Simulation summary

Si-N bond breaking by H2O (aqueous, Si3N4 cluster model Si(NHSiH₃)F₂-NHSiH₃), extra explicit H2O: 3, medium: pure water, mechanism: associative / r²SCAN-D4/SMD//B3LYP-D4 (remark: this method missed its lab check) / free energy of the pre-reaction complex with respect to the isolated reactants at 25 °C: 15.3 kJ mol⁻¹ / ΔG‡(TS1) vs. separated reactants (Si–O formation, 25 °C): 31.0 kJ mol⁻¹ / G(first intermediate, adduct) − G(separated reactants) at 25 °C: 14.8 kJ mol⁻¹ / second-intermediate free energy referenced to the free reactants (adduct, 25 °C): 21.0 kJ mol⁻¹ / ΔG(separated reactants → adduct IM3) at 25 °C: -6.3 kJ mol⁻¹ / TS4 Gibbs energy ΔG referenced to the separate reactants at 25 °C (Si–N bond rupture): 1.1 kJ mol⁻¹